| compound | symmetry | case | method | remark | result |
|---|---|---|---|---|---|
| gas-phase silylation reaction TiCl₄ + SiH₄ → Ti(SiH₃)Cl₃ + HCl | - | - | PBE0-D3(BJ)//ωB97X-D3(BJ) | not checked against measurements | activation enthalpy at 298 K (from separated reactants, singlet path) 168.8 kJ/mol |
| gas-phase reaction GaEt3(py) → GaEt3 + pyridine | - | py: pyridine | a collision-limit estimate on ωB97M(2)//PBE0-D3(BJ) | not checked against measurements | log10 of an upper bound on the high-pressure rate constant in s⁻¹ (200 °C) 9.2; log10 of an upper bound on the high-pressure rate constant in s⁻¹ (300 °C) 10.8; log10 of an upper bound on the high-pressure rate constant in s⁻¹ (400 °C) 11.9 |
| CH₃C(C)CHC(CH₃)CHO_ads on ruthenium (0001) | - | - | RPBE//rev-vdW-DF2 | the same calculation in rev-vdW-DF2 missed its lab check | formation energy (against CH4(g), H2O(g) and H2(g)) 8.07 eV |
| amorphous In-Ga-Zn-O (In:Ga:Zn = 2:1:2) | - | 10 O atoms (those within 4 Å of the defect) at an O vacancy (charge +2; the missing O was bonded to 1 Ga and 3 Zn; nearest metals Ga at 1.8 Å, Zn at 2.0 Å, Zn at 2.2 Å, Zn at 2.7 Å and In at 3.6 Å) | r2SCAN | not checked against measurements; a learned potential made the glass; without the cell's charged background, about 0.2 eV higher per unit of positive charge | mean initial-state O 1s binding-energy shift (relative to the same atoms without the defect) 0.28 eV |
| Si(100)-(2×1) with H-Si-Si-H surface dimers (one H per dimer atom) | - | reaction Si-H* + HfCl4 → Si-Cl* + HfHCl3, 1.18 nm² cell, gas at 10 Pa | transition-state theory on optB88-vdW//r2SCAN+rVV10 | not checked against measurements | Arrhenius activation energy of desorption of the gaseous product (250 °C) 0.58 eV; log10 of the rate constant of desorption of the gaseous product in s⁻¹ (250 °C) 11.8 |
| initially bare AlN(10-10), after replacing 1.1 N per nm² by 3 F each | - | reaction N(surface) + 3 HF(g) → 3 F(surface) + NH3(g), 0.93 nm² cell | r2SCAN+rVV10 | not checked against measurements | mean reaction energy (from zero up to this coverage) -7.07 eV |
| Be and Si co-doped wurtzite AlN (12.5% and 12.5% of cation sites, respectively) | - | stress-free, one quasi-random Al36Be6Si6N48 cell, lowest unconstrained path found for polarization reversal in 48 formula units | HSE06 on r2SCAN+rVV10 geometries | - | calculated band gap (at the transition state) 4.7 eV |
| the gas-phase reaction SiMe3(SiMe3) → SiMe3 + SiMe3 | - | - | a collision-limit estimate on r2SCAN-D4//PBE0-D3(BJ) | not checked against measurements | log10 of an upper bound on the high-pressure rate constant in s⁻¹ (200 °C) -14.1; log10 of an upper bound on the high-pressure rate constant in s⁻¹ (300 °C) -8.2; log10 of an upper bound on the high-pressure rate constant in s⁻¹ (400 °C) -4.1 |
| C54 TiSi₂ | Fddd, no. 70 | (110) top surface, current in that plane and perpendicular to [1-10], single crystal with fully diffuse surfaces, with a the shortest axis and c the longest | r2SCAN + a Boltzmann size-effect model | not checked against measurements; its bulk resistivity comes from a calculation that missed its lab check | thin-film resistivity at 295 K (5 nm thick) 25.5 μΩ cm; thin-film resistivity at 295 K (10 nm thick) 18.7 μΩ cm; thin-film resistivity at 295 K (20 nm thick) 15.1 μΩ cm |
| gaseous TeF4 | - | name: tellurium tetrafluoride | binary-encounter-Bethe (BEB) theory on Hartree-Fock orbitals with an ωB97M-V threshold | not checked against measurements | electron-impact ionization rate coefficient (Maxwellian electrons, kT = 2 eV) 1.9e-17 m³/s; electron-impact ionization rate coefficient (Maxwellian electrons, kT = 3 eV) 2.8e-16 m³/s; electron-impact ionization rate coefficient (Maxwellian electrons, kT = 5 eV) 3.1e-15 m³/s; electron-impact ionization rate coefficient (Maxwellian electrons, kT = 10 eV) 2.7e-14 m³/s |
| reaction Mo(OH)* → Mo* + OH* on Mo/Si-terminated tetragonal MoSi2(110) | - | - | harmonic transition-state theory on r2SCAN+rVV10//rev-vdW-DF2 | the same calculation in rev-vdW-DF2 missed its lab check on barriers | log10 of the forward rate constant in s⁻¹ (200 °C) 2.7; log10 of the forward rate constant in s⁻¹ (300 °C) 4.3; log10 of the forward rate constant in s⁻¹ (400 °C) 5.4; log10 of the backward rate constant in s⁻¹ (300 °C, per site at unit coverages) 11.5 |
| Sc(NCO)₃ → Sc(NCO)₂ + NCO (gas phase) | - | - | PBE0-D3(BJ)//ωB97X-D3(BJ) | not checked against measurements | bond dissociation energy at 0 K 5.21 eV |
| nickel-doped ZrO₂, antipolar orthorhombic phase (Pbca), 3.12% of cation sites doped, 1.56% of oxygen sites vacant as compensation | - | stress-free, one quasi-random Zr31NiO63 cell | LDA | not checked against measurements | shortest edge of the pseudocubic cell 4.982 Å; middle edge of the pseudocubic cell 5.041 Å; longest edge of the pseudocubic cell 5.203 Å |
| acid dissociation [In(OH)₃(H₂O)₃] ⇌ [In(OH)₄(H₂O)]⁻ + H₂O + H⁺ in aqueous solution | - | - | r2SCAN-D4/SMD//B3LYP-D4 with 12 explicit outer waters | the same calculation in ωB97M-V/SMD missed its lab check; the method's mean absolute error on like measurements is 2.6 log units | pKa at 25 °C 11.7 |
| ZnO | - | As incorporated on the O sublattice, charge 0, spin 1/2, about Cs symmetry | PBEsol on HSE06 geometries | - | net spin on all the As atoms 0.44 electrons; net spin on all the O atoms 0.33 electrons; net spin on all the Zn atoms 0.23 electrons |
| gaseous Co(CO)2(NO)(NH3) | - | name: amminedicarbonyl(nitrosyl)cobalt | ωB97M-V without VV10//ωB97X-D3(BJ) | spin-contaminated | dipole moment 5.41 D |
| the gas-phase dissociation AlMe(O2CH) → AlMe + O2CH | - | - | B2GP-PLYP-D3(BJ)//ωB97X-D3(BJ) | not checked against measurements | bond dissociation energy at 0 K 4.36 eV |
| single Mo adatom on uncoated RuAl(110) | - | - | RPBE | the same calculation in r2SCAN+rVV10 missed its lab check on metal adatoms | adsorption energy from the free atom (negative if bound) -4.249 eV |
| CHCHCHC(C)C on Ni/Si-terminated NiSi(111) | - | - | RPBE//rev-vdW-DF2 | the same calculation in rev-vdW-DF2 missed its lab check | formation energy (against CH4(g) and H2(g)) 10.28 eV |
| clean Mo(110) | - | reaction MoO2Br2 → MoO2Br* + Br* at a full inhibitor layer of acetic acid (bound by AcOH → C2H3O* + O* + ½ H2; 3.9 per nm²), 1.54 nm² cell | r2SCAN+rVV10 | an unconfirmed saddle | Bader charge of the reacting Br atom at the transition state -0.52 e |
| amorphous Si3N4 with 4.3 NH2 and 4.3 NH per nm² | - | reaction [C4H11O3Si]* + Mo(CO)6 → [C4H11O3Si]Mo(CO)5* + CO at a full inhibitor layer of butyltrihydroxysilane (bound by Si(nBu)(OH)3 + NH2* → SiC4H11O3* + NH3; 3.4 per nm²), 1.16 nm² cell, gas at 10 Pa | transition-state theory on HSE06-D3(BJ)//r2SCAN+rVV10 | not checked against measurements; from a constrained structure, not a true saddle; its edge-sharing tetrahedra may be unusually reactive; one patch of a glass that a learned potential made; the separated products may be too high; the slab has a lower form; with estimated vibrations | log10 of the net rate per site in s⁻¹, ignoring competing reactions (150 °C) -16.2; log10 of the net rate per site in s⁻¹, ignoring competing reactions (250 °C) -13.2; log10 of the net rate per site in s⁻¹, ignoring competing reactions (350 °C) -11.1 |
| Al(CH₃)ClF on Al/Rh-terminated RhAl(110) | - | - | rev-vdW-DF2 | this method missed its lab check on binding energies; some starts fell apart, so it may be short-lived | harmonic free energy of adsorption at 10 Pa (200 °C) -0.54 eV; harmonic free energy of adsorption at 10 Pa (300 °C) -0.26 eV; harmonic free energy of adsorption at 10 Pa (400 °C) 0.00 eV |
| amorphous In-Ga oxide (In:Ga = 1:1) | - | O atom (of a hydroxyl; neighbours In at 2.13 Å (which has 6 O), In at 2.13 Å (5 O); H at 0.982 Å; 0.98 Å from the defect) at interstitial H (charge +1; as a hydroxyl; nearest metals Ga at 2.4 Å, In at 2.7 Å, In at 2.8 Å, Ga at 3.1 Å and Ga at 3.3 Å), 1 eV broadening, energy scale calibrated to ZnO's measured peak | LAK with a full core hole on r2SCAN geometries | not checked against measurements; a learned potential made the glass | peak cross-section of the O K-edge absorption (1st of 3 peaks) 0.89 Mb; peak cross-section of the O K-edge absorption (2nd of 3 peaks) 0.90 Mb; peak cross-section of the O K-edge absorption (3rd of 3 peaks) 1.11 Mb |
| model 2 of the a-SiO₂/a-InGaZnO₄ interface with a nearby O vacancy and added F | - | 5.7 Å into the amorphous SiO2 from interface 1 | HSE06 | one site in one model; shallow levels aren't counted | stable charge across the gap of amorphous InGaZnO4 1 e |